1. Sr2Mg2SiGe (space group P4mm), -2.25% uniaxial strain along [110], other dimensions held: WC density of states within about 0.2 eV of the Fermi level 0.105 states/eV per atom
2. Ti2VGe6 (space group #21): GGA-PBEsol density of states within about 0.2 eV of the Fermi level 0.396 states/eV per atom, shear modulus (Hill average) 106.0 GPa, Young's modulus (Hill average) 252.0 GPa, Poisson's ratio (Hill average) 0.189, longitudinal speed of sound in a polycrystal 6.215 km/s, transverse speed of sound in a polycrystal 3.850 km/s
3. MgPt2Al (space group P4/mmm): DFT-LDA density of states within about 0.2 eV of the Fermi level 0.234 states/eV per atom
4. CrAg8 (space group #139): r²SCAN density of states within about 0.2 eV of the Fermi level 0.271 states/eV per atom, spin polarisation near the Fermi level -11.51 %, largest spin moment on one atom 4.126 μB
5. HfZr3C (space group #221): HSE density of states within about 0.2 eV of the Fermi level 0.846 states/eV per atom
6. WNb2Mo3 (space group #65): DFT-LDA density of states within about 0.2 eV of the Fermi level 0.535 states/eV per atom
7. La2PtSe (space group #166): GGA-PBEsol density of states within about 0.2 eV of the Fermi level 0.628 states/eV per atom, mean Fermi velocity 2.891 10⁵ m/s, shear modulus (Hill average) 27.36 GPa, Young's modulus (Hill average) 72.79 GPa, elastic constant C11 106.5 GPa, elastic constant C12 45.50 GPa
8. Pt2AgZn (space group #25): rSCAN density of states within about 0.2 eV of the Fermi level 0.344 states/eV per atom, mean Fermi velocity 7.487 10⁵ m/s
9. NiAlGe (space group #216), +2.4% uniaxial strain along [110]: GGA-PBEsol density of states within about 0.2 eV of the Fermi level 0.344 states/eV per atom, mean Fermi velocity 8.709 10⁵ m/s, energy relative to the unstrained cell 4.133 meV/atom, uniaxial stress, positive in tension 3.832 GPa
10. NiMoP2 (space group #194): vdW-DF2 density of states within about 0.2 eV of the Fermi level 0.367 states/eV per atom
11. MoSi2-type Au2Al, +1% biaxial strain in the (110) plane: GGA-PBEsol density of states within about 0.2 eV of the Fermi level 0.235 states/eV per atom, mean Fermi velocity 11.60 10⁵ m/s, energy relative to the unstrained cell 1.972 meV/atom, mean in-plane stress, positive in tension 1.803 GPa
12. W2Ni (space group I4/mcm): HSE density of states within about 0.2 eV of the Fermi level 0.663 states/eV per atom, shear modulus (Hill average) 151.6 GPa, Young's modulus (Hill average) 392.6 GPa, elastic constant C11 506.5 GPa, elastic constant C12 259.7 GPa, elastic constant C13 206.1 GPa